Calculated properties

formula	symmetry	system	method	result
ZnIn2Br4	P21	-	r2SCAN+rVV10	V/N 31.5 A^3/atom
GaSbTeBr₄	P1̄	-	the learned potential PET-MAD, at its own relaxed structure and not DFT's	MLFF-relaxed volume 37.52 A^3/atom; ΔE_f (MLIP-only relaxation) -0.683 eV per atom; energy above the convex hull after relaxation with a machine-learned potential alone 28 meV per atom
niobium silicide Nb₂Si	I4/mcm	-	r²SCAN	net magnetic moment μ 0.00 μB/atom
LiLuCdWO6	R3	-	r²SCAN	net magnetic moment μ 0.00 μB/atom
VTiCSe	P3̄m1	-	PBE	V/N 12.9 A^3/atom
Gd4AuBi3	Pm-3m	-	r²SCAN	shear modulus G 29 GPa; E 74 GPa
Cs₂ZnFeC₆N₆	Fm3̄m	-	r2SCAN+rVV10	heat of formation -0.24 eV per atom
Sr2CoOsO6	I4/m	-	r²SCAN	calculated band gap 0.00 eV
LaSc2O4	Cmcm	-	PBE	heat of formation -3.30 eV per atom
ordered Mg₀.₂₅Hg₀.₇₅Se	P4̄m2	-	r2SCAN+rVV10	mass density 6.93 g/cc; E_coh 2.38 eV per atom
CaMn2F6	P-3m1	-	r2SCAN+U	net magnetic moment μ 0.00 μB/atom
Si₂H₅Cl₂	P1	-	r2SCAN+D4	net magnetic moment μ 0.00 μB/atom
ScCsTeS	Pnma	-	r²SCAN	heat of formation -1.70 eV per atom
cesium iron oxide Cs₃FeO₃	P6̄2m	-	r²SCAN	max. atomic moment 2.26 μ_B; magnetization 0.00 T
potassium niobium vanadium chloride K₂NbVCl₆	P3̄m1	-	HSE06	calculated smallest direct gap 2.79 eV
ZrPb3	Pm-3m	no spin	r²SCAN	V/N 27.0 A^3/atom